Calculated properties

When the gas-phase ion-pair formation e⁻ + InPhCl2 → InCl2⁻ + Ph⁺ + e⁻ is calculated with PBE0-D3(BJ)//ωB97X-D3(BJ) (remark: not checked against measurements), the thermodynamic threshold energy at 0 K is 8.01 eV. When the electron-induced heterolytic cleavage TaO(OH)$_3$ → Ta(OH)$_3$⁺ + O⁻ in the gas phase is calculated with PBE0-D3(BJ)//ωB97X-D3(BJ) (remark: not checked against measurements), the thermodynamic threshold energy at 0 K is 12.82 eV. When the gas-phase dissociative electron attachment e⁻ + AsHEt → AsH + C2H5⁻ is calculated with r2SCAN-D4//ωB97X-D3(BJ) (remark: not checked against measurements), the thermodynamic threshold energy at 0 K is 2.68 eV. We ran PBE0-D3(BJ)//ωB97X-D3(BJ) on the O-loss channel forming CF$_3$N⁻ in DEA to gaseous CF$_3$NO (parent molecule: trifluoronitrosomethane) (remark: not checked against measurements) and found that its thermodynamic threshold energy at 0 K is 2.56 eV. We ran r2SCAN-D4//ωB97X-D3(BJ) on the ZrCl$_2$Br⁺ + Br + 2e⁻ channel in electron ionization of gaseous ZrCl$_2$Br$_2$ (remark: not checked against measurements) and found that its thermodynamic threshold energy at 0 K is 12.00 eV. We ran ωB97M-V//ωB97X-D3(BJ) on electron-impact dissociative attachment of WO$_2$I$_2$ gas forming WO$_2$I and I⁻ (remark: not checked against measurements) and found that its thermodynamic threshold energy at 0 K is 0.13 eV. We ran PBE0-D3(BJ)//ωB97X-D3(BJ) on the I-loss channel forming RuO$_2$I⁻ in DEA to gaseous RuO$_2$I$_2$ (remark: not checked against measurements) and found that its thermodynamic threshold energy at 0 K is -1.71 eV. When the electron-induced heterolytic cleavage GeHBr$_2$ → GeBr$_2$⁺ + H⁻ in the gas phase is calculated with PBE0-D3(BJ)//ωB97X-D3(BJ) (remark: not checked against measurements), the thermodynamic threshold energy at 0 K is 10.30 eV. We ran PBE0-D3(BJ)//ωB97X-D3(BJ) on the appearance of O⁺ from gaseous F$_3$NO under electron impact (co-products: NF$_3$ + 2 e⁻) (remark: not checked against measurements) and found that its thermodynamic threshold energy at 0 K is 16.89 eV. We ran CCSD(T)//ωB97X-D3(BJ) on the H-loss channel forming RuCl⁻ in DEA to gaseous RuHCl (remark: not checked against measurements; a ground state's spin is unsure) and found that its thermodynamic threshold energy at 0 K is 0.95 eV. When the gas-phase dissociative ionization e⁻ + SeH(NEtMe) → SeH + NEtMe⁺ (rearranged) + 2 e⁻ is calculated with ωB97M-V//ωB97X-D3(BJ) (remark: not checked against measurements), the thermodynamic threshold energy at 0 K is 7.14 eV. When the gas-phase dissociative electron attachment e⁻ + Zn(OSiMe3)2 → Zn(OSiMe3)⁻ + OSiMe3 is calculated with PBE0-D3(BJ)//ωB97X-D3(BJ) (remark: not checked against measurements), the thermodynamic threshold energy at 0 K is 2.40 eV.